Computed values

Within MACE-MPA-0 (machine-learned potential), a neutral vacancy on the Pd sublattice (site 2 of 5) in AuPd14Mn (space group P4/mmm, #123) (32-site supercell, all Δμ = 0 relative to the elemental phases) is found to have an E_f of 1.11 eV.
Within DFT-r2SCAN, a neutral vacancy on the Ti sublattice in Ti2GeN (space group R-3m, #166) (28-site supercell, all Δμ = 0 relative to the elemental phases) is found to have an E_f of 1.85 eV.
A neutral Ni interstitial in Y2Ni4ZnAs3 (space group P-4m2) (30-atom cell, from the pure elements) was studied in DFT-HSE06 (remark: doubtful: it includes the strain energy of another functional's geometry), where its E_f equals 1.90 eV.
Within OFR2, a neutral vacancy on the Sb sublattice in ScCaSb (space group P4/nmm, #129) (24-site supercell, all Δμ = 0 relative to the elemental phases) (remark: doubtful: it includes the strain energy of another functional's geometry) is found to have an E_f of 3.84 eV.
Within PET-OMat-S (machine-learned potential), a neutral vacancy on the Ni sublattice in NiRuSc2 (space group Fm-3m, #225) (32-site supercell, all Δμ = 0 relative to the elemental phases) is found to have an E_f of 1.37 eV.
Within DFT-PBEsol, a neutral N-on-As antisite in Ti3CAsN (space group P-3m1, #164) (48-site supercell, all Δμ = 0 relative to the elemental phases) is found to have an E_f of 0.57 eV.
A neutral Se-on-Cr antisite (site 2 of 2) in Cr3Se4 (space group P-1, #2) (Cr-rich environment, 28 atoms per supercell) was studied in DFT-HSE06 (remark: doubtful: it includes the strain energy of another functional's geometry), where its E_f equals 5.99 eV.
Within r2SCAN+SOC, a neutral Zr-on-Al antisite in Al3NiRhIrZr3 (space group P3, #143) (27-site supercell, all Δμ = 0 relative to the elemental phases) (remark: doubtful: it includes the strain energy of another functional's geometry) is found to have an E_f of 1.51 eV.
Within r2SCAN+SOC, a neutral vacancy on the Sc sublattice (8-fold site) in Sc5As3 (space group P6_3/mcm, #193) (Sc-rich environment, 48 atoms per supercell) (remark: doubtful: it includes the strain energy of another functional's geometry) is found to have an E_f of 0.70 eV.
A neutral Ge vacancy in Sc2GeN (space group R-3m) (28-atom cell, from the pure elements) was studied in DFT-r2SCAN, where its E_f equals 1.88 eV.
Within r2SCAN+SOC, a neutral Pd vacancy (site 3 of 3) in Sr4PtPd5P6 (space group Immm) (32-atom cell, from the pure elements) (remark: doubtful: it includes the strain energy of another functional's geometry) is found to have an E_f of 0.99 eV.
Within DFT-HSE06, a neutral vacancy on the Np sublattice in NpAs2 (space group P4/nmm, #129) (As-rich environment, 24 atoms per supercell) (remark: doubtful: it includes the strain energy of another functional's geometry) is found to have an E_f of 3.63 eV.
Within PET-OMat-S (machine-learned potential), a neutral Mg-on-Al antisite in Al2Mg2Se3Te2 (space group P-3m1, #164) (63-site supercell, all Δμ = 0 relative to the elemental phases) (remark: doubtful: it includes the strain energy of another functional's geometry) is found to have an E_f of -0.22 eV.
Within r2SCAN+SOC, neutral interstitial Ag in AgMgCa4 (space group P4/mmm, #123) (24-site supercell, all Δμ = 0 relative to the elemental phases) (remark: doubtful: it includes the strain energy of another functional's geometry) is found to have an E_f of 0.13 eV.
A neutral Ba vacancy in BaMg2Bi2 (space group I4/mmm) (45-atom cell, from the pure elements) was studied in vdW-DF3-opt2 (remark: doubtful: it includes the strain energy of another functional's geometry), where its E_f equals 3.06 eV.
A neutral Si vacancy (site 2 of 3) in NbTi3Si3Ge (space group Pm) (32-atom cell, from the pure elements) was studied in r2SCAN+D3(BJ), where its E_f equals 2.32 eV.